Computed values

crystal & space group & method & heat of formation [eV atom⁻¹] \\
\hline
HfMgSi₂Te₆ & R3 & r2SCAN meta-GGA & -0.57 \\
Au₃GaNi₂Zn₂ & P4/mmm & r2SCAN meta-GGA & -0.21 \\
N₆Zr₅ & P3̄m1 & r2SCAN meta-GGA & -1.79 \\
N₇Sc₅Ti₄ & C2/m & r2SCAN meta-GGA & -1.88 \\
Sc2CO & I41/amd & r2SCAN meta-GGA & -2.15 \\
O₂₀Sn₃Ta₇ & C2/c & r2SCAN meta-GGA & -2.71 \\
SiW₃ & P4/nmm & r2SCAN meta-GGA & -0.12 \\
LiNi₂SbTe₂ & P6₃/mmc & r2SCAN meta-GGA & -0.42 \\
BaCs₃O₄PTe & Pmc2₁ & HSE06 hybrid DFT & -2.19 \\
MgPt4Zn11 & P4/mmm & r2SCAN meta-GGA & -0.46 \\
AlGa₂Ni₃ & Cmmm & DFT (PBEsol) & -0.50 \\
cesium (Cs) & Im3̄m & r2SCAN+rVV10 & 0.00 \\
Ca3Ga3Ge2TaO14 & P321 & HSE06 hybrid DFT & -2.44 \\
O₆Pa₂Sn & P1̄ & r2SCAN+rVV10 & -3.30 \\
Co₄IrPt₄ & Cmcm & r2SCAN meta-GGA & -0.06 \\
Rb3HfSbO6 & R-3c & r2SCAN meta-GGA & -2.23 \\